tetragonal MgAg2GeS4(100) slab (space group I-4), 5.6 Å thick film by HSE06 hybrid DFT => surface formation energy 0.38 J/m²
Ag4SnSb (space group P4/mmm), (110) surface, 5.2 Å film by r²SCAN+D3(BJ) => surface formation energy 0.68 J/m²
InBP2 (space group P3m1), (11-20) surface, 9.0 Å film by PET-OMat-S (machine-learned potential) => surface formation energy -0.13 J/m²
trigonal intermetallic Ta3W4Mo2(0001) slab (space group P-3m1), 16.5 Å thick film by r2SCAN meta-GGA => surface formation energy 3.51 J/m²
monoclinic Zr8C3N2(110) slab (space group C2/m), 5.6 Å thick film by HSE06 hybrid DFT (remark: doubtful: it includes the strain energy of another functional's geometry) => surface formation energy 2.21 J/m²
orthorhombic ZrP2O7(001) slab (space group Pnnm), 10.9 Å thick film by SevenNet-0 (machine-learned potential) => surface formation energy 1.02 J/m²
hexagonal vanadium iridium carbide V2IrC(11-20) slab (space group P6_3/mmc), 4.2 Å thick film by vdW-DF-C09 (remark: doubtful: it includes the strain energy of another functional's geometry) => surface formation energy 3.93 J/m²
rhombohedral intermetallic Ba2ZnAl(11-20) slab (space group R3m), 8.9 Å thick film by BEEF-vdW (remark: doubtful: it includes the strain energy of another functional's geometry) => surface formation energy 0.49 J/m²
orthorhombic strontium indium aluminum silicide Sr3InAlSi2(010) slab (space group Imm2), 9.5 Å thick film by GGA-PBEsol => surface formation energy 0.85 J/m²
monoclinic CaSe2O5(001) slab (space group C2/c), 13.4 Å thick film by MACE-MPA-0 (machine-learned potential) => surface formation energy 0.21 J/m²
rhombohedral cobalt platinum nickel silicide CoPtNiSi3(11-20) slab (space group R3m), 3.7 Å thick film by r2SCAN meta-GGA (remark: doubtful: the cells may differ in a second way, such as a distortion that only some of them made, so their differences needn't come from the stated change) => surface formation energy 1.64 J/m²
Rh5Cu (space group C2/m), (010) surface, 3.8 Å film by BEEF-vdW (remark: doubtful: it includes the strain energy of another functional's geometry) => surface formation energy 2.17 J/m²
tetragonal intermetallic CaAl4(100) slab (space group I4/mmm), 10.7 Å thick film by r²SCAN+D4 (remark: doubtful: it includes the strain energy of another functional's geometry) => surface formation energy 0.94 J/m²
hexagonal lanthanum gold arsenide LaAuAs(11-20) slab (space group P6_3/mmc), 4.4 Å thick film by N12 (remark: doubtful: it includes the strain energy of another functional's geometry) => surface formation energy 0.80 J/m²
tetragonal zirconium niobium nitride Zr4NbN4(100) slab (space group I4/m), 3.5 Å thick film by GGA-PBEsol => surface formation energy 2.33 J/m²
rhombohedral intermetallic BaMgPdAl(11-20) slab (space group R3m), 4.5 Å thick film by GGA-PBEsol => surface formation energy 0.81 J/m²
tetragonal intermetallic Fe2Pt(001) slab (space group I4_1/amd), 11.3 Å thick film by MEAM (force field) => surface formation energy 2.81 J/m²
Fe5Sn (space group P-3m1), (10-10) surface, 3.5 Å film by GGA-PBEsol => surface formation energy 2.45 J/m²
tetragonal beryllium mercury telluride BeHg3Te4(100) slab (space group I-42m), 15.7 Å thick film by r2SCAN meta-GGA (remark: doubtful: the cells may differ in a second way, such as a distortion that only some of them made, so their differences needn't come from the stated change) => surface formation energy 0.44 J/m²
tetragonal intermetallic BaMgZnGa2(100) slab (space group I-4m2), 4.5 Å thick film by DFT-LDA (remark: doubtful: it includes the strain energy of another functional's geometry) => surface formation energy 0.97 J/m²
rhombohedral intermetallic Ca4Ag2Ga(0001) slab (space group R-3m), 8.3 Å thick film by DFT-LDA (remark: doubtful: it includes the strain energy of another functional's geometry) => surface formation energy 0.68 J/m²
HfTiCu (space group P4/mmm), (101) surface, 11.7 Å film by HISS (remark: doubtful: it includes the strain energy of another functional's geometry) => surface formation energy 2.39 J/m²
monoclinic RhBi2(001) slab, 9.3 Å thick film by MACE-MPA-0 (machine-learned potential) (remark: doubtful) => surface formation energy 0.57 J/m²
Gd2Au2Sn (space group P4/mbm), (100) surface, 3.9 Å film by r2SCAN meta-GGA => surface formation energy 1.09 J/m²
cubic Se(111) slab (space group Pm-3m), 16.1 Å thick film by PET-OMat-S (machine-learned potential) => surface formation energy 0.25 J/m² [expt.: Se (P3121): mean surface energy = 0.291 J/m² (sessile drop)]
cubic hafnium germanide HfGe(001) slab (space group Fm-3m), 21.5 Å thick film by optB88-vdW => surface formation energy 1.12 J/m²
tetragonal intermetallic Pt2PdCu3(110) slab (space group P4/mmm), 5.8 Å thick film by MACE-MPA-0 (machine-learned potential) => surface formation energy 1.59 J/m²
monoclinic intermetallic Mg2PdAu8(001) slab (space group C2/m), 6.2 Å thick film by GGA-PBEsol => surface formation energy 1.29 J/m²
Al5As2Sb3 (space group Cm), (010) surface, 4.2 Å film by GGA-PBEsol => surface formation energy 0.56 J/m²
Ti2HgBr4 (space group C2/m), (010) surface, 5.2 Å film by MS0 (remark: doubtful: it includes the strain energy of another functional's geometry) => surface formation energy 0.17 J/m²
tetragonal scandium zirconium nitride Sc4ZrN4(101) slab (space group I4/m), 11.4 Å thick film by PET-MAD-S 1.6 (machine-learned potential) => surface formation energy 2.12 J/m²
trigonal beryllium mercury zinc telluride Be2HgZnTe4(11-20) slab (space group P3m1), 10.4 Å thick film by r²SCAN+SOC (remark: doubtful: it includes the strain energy of another functional's geometry) => surface formation energy 0.15 J/m²